Task: estimate the DFT (r2SCAN) result for TcOF$_2$ in Cc.
Answer: net magnetization 0.00 Bohr magnetons per atom

Task: estimate the r2SCAN+rVV10 result for ZrBrCl$_2$ in Pmmn.
Answer: E$_f$ -1.94 eV/atom

Task: estimate the r2SCAN+U result for Cd$_3$Cr$_2$O$_6$ in C2/m.
Answer: net magnetization 0.00 Bohr magnetons per atom

Q: What does DFT (PBE) give for Ti6RhIn in Pm-3?
A: The theoretical density is 6.20 g/cc, the signed distance to the hull of all other phases (positive above) is 53 meV/atom, the energy of cohesion is 5.21 eV/atom and the density of states at the Fermi level is 1.51 per eV per atom.